{"formula": "CuCr2Se4", "sg": "I41/amd", "case": "Bi-for-Cu substitution (Bi_Cu), site fraction 1/4", "xc": "r2SCAN meta-GGA", "remark": "doubtful: it includes the strain energy of another functional's geometry", "substitutional energy [eV]": 0.85}
{"formula": "Ni5Sn", "sg": "Cmmm", "xc": "PBEsol+DMFT", "maximum long-time d-shell magnetic moment in the paramagnetic phase [μB]": 0.191, "instantaneous d-shell moment (maximum over sites) [μB]": 1.012, "ratio of the quasiparticle effective mass to the band mass": 1.804}